{"formula": "bare Ta(110)", "case": "C atom (in C2H4; bonded to 2 H and C, and to 2 Ta of the surface; one of 2 alike) of the adsorbed product of the step Et* → CH2=CH2* + H* (earlier: Et is adsorbed alone), coverage 0.81 per nm²", "xc": "r2SCAN+rVV10", "remark": "the product may have lower forms", "shortest C–H bond [Å]": 1.10, "length of the longest carbon–hydrogen bond [Å]": 1.14, "d_C-C [Å]": 1.53, "length of the shortest bond from carbon to surface tantalum [Å]": 2.24, "largest C(adsorbate)–Ta(surface) bond distance [Å]": 2.43, "vertical distance above the highest heavy atom of the adsorbate-free surface [Å]": 1.8}
{"formula": "clean (001)-oriented C54 TiSi2 surface", "case": "C atom (in C6H18N3Ti; bonded to 3 H and N; 5.1 Å above the adsorbate-free surface's top heavy atom; one of 5 alike) of reacted TiCp(NMe2)3 (split into C6H18N3Ti (on Si and Ti) and C5H5 (on Ti)), coverage 0.64 per nm²", "xc": "r2SCAN+rVV10", "remark": "the thin slab distorts; the surface is metastable, as it has a lower form; other products may be lower", "shortest C–H bond [Å]": 1.08, "length of the longest carbon–hydrogen bond [Å]": 1.10, "d(C–N) [Å]": 1.45}
{"formula": "clean (-111)-oriented monoclinic ZrO2 surface", "case": "C atom (bonded to 3 H and N; C-N 1.43 Å) of intact adsorbed Ta(NMe2)5, coverage 0.75 per nm²", "xc": "r2SCAN+rVV10", "remark": "partly dissociated, with a bond stretched by over 18%", "shortest C–H bond [Å]": 1.09, "length of the longest carbon–hydrogen bond [Å]": 1.10, "vertical distance above the highest heavy atom of the adsorbate-free surface [Å]": 1.6}
{"formula": "amorphous HfO2 with 6.7 OH per nm²", "case": "C atom (bonded to 3 H and O; one of 4 alike) of intact adsorbed Ti(OMe)4, coverage 0.84 per nm²", "xc": "r2SCAN+rVV10", "remark": "one small patch, and a learned potential made the glass; a bond of the surface opens", "shortest C–H bond [Å]": 1.09, "length of the longest carbon–hydrogen bond [Å]": 1.10, "d(C–O) [Å]": 1.41, "vertical distance above the highest heavy atom of the adsorbate-free surface [Å]": -1.2}